Simulation summary

hybrid DFT (HSE06) run on Ti3Cu4Ge2 (P-62m), (10-10) surface, 21.2 Å film (remark: doubtful: it includes the strain energy of another functional's geometry) finished: surface formation energy = 2.06 J m⁻²
DFT (PBEsol) run on Y2FeIrGa4 (Amm2), (110) surface, 8.9 Å film (remark: not the ground state) finished: surface formation energy = 1.80 J m⁻²
DFT (LDA) run on (11-20) rhombohedral ZrV3C4 surface (R-3m, rhombohedral), 6.0 Å slab (remark: doubtful: it includes the strain energy of another functional's geometry) finished: surface formation energy = 3.39 J m⁻²
hybrid DFT (HSE06) run on BaMgCu2 (R-3m), (11-20) surface, 4.5 Å film (remark: doubtful: it includes the strain energy of another functional's geometry) finished: surface formation energy = 0.62 J m⁻²
r2SCAN+rVV10 run on (010) orthorhombic Ti3Ru surface (Immm, orthorhombic), 4.4 Å slab finished: surface formation energy = 2.37 J m⁻²
HSE12 run on (100) tetragonal YTiGe surface (I4/mmm, tetragonal), 8.0 Å slab (remark: doubtful: it includes the strain energy of another functional's geometry) finished: surface formation energy = 1.70 J m⁻²
MS0 run on (100) tetragonal Sn2HgBi2 surface (P4/mbm, tetragonal), 12.9 Å slab (remark: doubtful: it includes the strain energy of another functional's geometry) finished: surface formation energy = 0.29 J m⁻²
DFT (r2SCAN) run on Co4Ga3Al (P4/mmm), (110) surface, 10.0 Å film finished: surface formation energy = 1.82 J m⁻²